First-principles data

amorphous In-Ga-Zn oxide (In:Ga:Zn = 2:3:1), Zn atom (bonded to 5 O at 2.02 to 2.17 Å), defect-free, quenched sample 5 by DFT (r2SCAN) (remark: such values missed their lab check; a learned potential made the glass) -> QCC C_Q for Zn-67 -8.9 MHz, quadrupolar asymmetry parameter ηQ 0.73
SiHCl2 on NiSi(111) (Ni/Si termination) precovered by 1,4-diisopropyl-1,4-diazabutadiene at 0.6 per nm², 1.54 nm² cell, iPr-dad: 1,4-diisopropyl-1,4-diazabutadiene by RPBE//rev-vdW-DF2 (remark: the same calculation in rev-vdW-DF2 missed its lab check on clean surfaces; the clean surface's cell may differ in width) -> ΔE_ads relative to the clean surface (positive = weaker adsorption) -0.03 eV
fluorinated monoclinic HfO2(001) with 7.6 × 10¹⁴ bridging F atoms/cm², surface O atom (bonded to 2 Hf, and to Cl of the adsorbate; 0.2 Å below the adsorbate-free surface's top heavy atom) beside reacted ClF3 (split into ClF2 (on O) and F (on Hf)), surface concentration Γ = 0.95 nm⁻² by HSE06 ΔSCF on r²SCAN+rVV10 geometries (remark: its lab check passed, but had no case like this; one of several forms of this termination; the surface is metastable, as it has a lower form; other products may be lower) -> BE(O 1s) relative to E_vac of the surface prior to adsorption (single-line experimental calibration) 537.03 eV, O 1s binding energy shift relative to the substrate peak 0.55 eV
4-atom Nb cluster supported on H-covered Ru(0001) (one full layer of H, all in fcc hollows), most favorable adsorption geometry found, cluster unreacted with the surface by DFT-PBEsol (remark: the same calculation in r2SCAN+rVV10 missed its lab check; a larger cell may hold a lower, longer shape; rests on an intact structure that is metastable against reacting with the surface; the program warned about an electronic state) -> binding energy per atom relative to free atoms (positive = bound) 6.16 eV